First-principles data

CaCu6O8 (Fm-3m)
functional: DFT (r2SCAN)
crystal density: 4.75 g/cm³
energy above the convex hull of competing phases: 78 meV atom⁻¹
cohesive energy: 4.25 eV/atom
total density of states (TDOS) at EF: 0.16 per eV per atom

Zr3O2 (R-3c)
functional: DFT (PBEsol)
crystal density: 7.25 g/cm³
energy above the convex hull of competing phases: 47 meV atom⁻¹
total density of states (TDOS) at EF: 0.19 per eV per atom

orthorhombic MnP (Pnma)
functional: DFT (r2SCAN)
crystal density: 5.78 g/cm³
cohesive energy: 3.87 eV/atom
total density of states (TDOS) at EF: 0.469 per eV per atom
experiment: density = 5.776 g/cm³ (X-ray)

Ca6ZrO8 (Fm-3m)
functional: DFT (r2SCAN)
crystal density: 3.52 g/cm³
energy above the convex hull of competing phases: 16 meV atom⁻¹
cohesive energy: 6.06 eV/atom

Ba2GeP2 (P2_1/c)
functional: DFT (r2SCAN)
crystal density: 4.54 g/cm³
energy above the convex hull of competing phases: -27 meV atom⁻¹
cohesive energy: 4.00 eV/atom

PrIn2Bi (P4/mmm)
functional: DFT (r2SCAN)
crystal density: 8.56 g/cm³
energy above the convex hull of competing phases: 63 meV atom⁻¹
total density of states (TDOS) at EF: 0.43 per eV per atom

MgTiN2 (R-3m)
functional: optB86b-vdW
crystal density: 4.25 g/cm³
energy above the convex hull of competing phases: -102 meV atom⁻¹

Sc2TaN3 (Pnma)
functional: r²SCAN+rVV10
crystal density: 8.00 g/cm³
energy above the convex hull of competing phases: 85 meV atom⁻¹
cohesive energy: 7.14 eV/atom
total density of states (TDOS) at EF: 0.25 per eV per atom

TiTe3 (P2_1/m)
functional: rev-vdW-DF2
crystal density: 6.64 g/cm³
energy above the convex hull of competing phases: 26 meV atom⁻¹
total density of states (TDOS) at EF: 0.39 per eV per atom

NdFeO3 perovskite
functional: hybrid DFT (HSE06)
crystal density: 6.95 g/cm³
energy above the convex hull of competing phases: -12 meV atom⁻¹
experiment: density = 6.97 g/cm³ (orthorhombic perovskite, X-ray density)

GaSb3O6 (Cmc2_1)
functional: r²SCAN+rVV10
crystal density: 5.74 g/cm³
energy above the convex hull of competing phases: 146 meV atom⁻¹
cohesive energy: 4.33 eV/atom

Zr6In2N (Fm-3m)
functional: DFT (r2SCAN)
crystal density: 7.19 g/cm³
energy above the convex hull of competing phases: 79 meV atom⁻¹
cohesive energy: 5.49 eV/atom
total density of states (TDOS) at EF: 0.92 per eV per atom